{"formula": "bare germanium (001) wafer surface, 2×1 reconstructed", "case": "reaction GeH4(g) → GeH3* + H* (dissociative adsorption) at neighbouring atoms of two dimers in one row (bare Ge and bare Ge), surface supercell of 2.56 nm²", "xc": "HSE06-D3(BJ)//r2SCAN+rVV10", "remark": "not checked against measurements", "adsorption energy before reaction (negative if bound) [eV]": -0.50, "E_rxn (product vs. separated reactants) [eV]": -1.49}
{"formula": "otherwise Cl-covered Si(001)-2×1", "case": "reaction SiH2Cl2(g) → SiH2Cl* + Cl* (dissociative adsorption) at the two atoms of one dimer (bare Si and bare Si), 2.36 nm² cell", "xc": "rev-vdW-DF2//r2SCAN+rVV10", "remark": "not checked against measurements", "adsorption energy before reaction (negative if bound) [eV]": -0.64, "E_rxn (product vs. separated reactants) [eV]": -2.09}
{"formula": "α-cristobalite SiO2(101) with 4.9 single Si-OH groups per nm²", "case": "reaction O-H* + Ru(EtCp)(dmpd) → O-Ru(dmpd)* + EtCpH (first ligand exchange; dmpd = 2,4-dimethylpentadienyl), surface supercell of 1.63 nm²", "xc": "ωB97M-V//r2SCAN+rVV10", "remark": "not checked against measurements", "adsorption energy before reaction (negative if bound) [eV]": -1.16, "reaction energy with both reactants and products at infinite separation [eV]": 1.72, "ΔE_rxn from the separated reactants to the separated products, at the most favourable site found [eV]": 1.27, "pre-desorption reaction energy, from separated reactants to adsorbed products [eV]": 0.06, "product desorption energy [eV]": 1.66}
{"formula": "bare (0001) surface of α-Al2O3", "case": "reaction MoCl5 → MoCl4* + Cl* (dissociative adsorption), surface supercell of 1.37 nm²", "xc": "r2SCAN+rVV10", "remark": "not checked against measurements", "adsorption energy before reaction (negative if bound) [eV]": -3.12, "E(product, best site found) − E(separated reactants) [eV]": -3.68}
{"formula": "otherwise H-covered Si(110)", "case": "reaction GeCl2(g) → GeCl2* (addition to dangling bonds; the Ge atom bridges the two sites) at two bonded surface atoms (bare Ge and bare Ge), 1.25 nm² cell", "xc": "r2SCAN+rVV10", "remark": "not checked against measurements; one of the step's bonds has already formed", "adsorption energy before reaction (negative if bound) [eV]": -0.91}